{"compound": "bare Ir(111)", "system": "band of the symmetric C-H stretch of CH3 bonded to C (the higher in wavenumber of 2 such; one mode per cell) at the reacting site before the step ZnEt* → Zn* + Et* (earlier: ZnEt2 dissociates at its bond to Et), 1.0 nm² cell", "method": "r2SCAN+rVV10", "remark": "noisy force constants", "Cartesian interatomic force constant along the bond [eV/Å²]": 28.8}
{"compound": "(101) surface of α-cristobalite SiO2 with 4.9 Q³ silanols/nm²", "system": "band of the Si-O stretch of O bonded to Si and Y (the higher in wavenumber of 2 such; one mode per cell) at the reacting site before the step Y-O-H* + HfCl4 → Y-O-HfCl3* + HCl (earlier: YCp3 binds at O-H and loses Cp as CpH, then H2O replaces the grafted group's Cp with OH, releasing CpH (twice)), 1.6 nm² cell", "method": "r2SCAN+rVV10", "remark": "one OH had gained or lost an atom beforehand, which the equation doesn't show; noisy force constants", "Cartesian interatomic force constant along the bond [eV/Å²]": 32.3, "assigned motion's contribution to the vibrational band [%]": 77}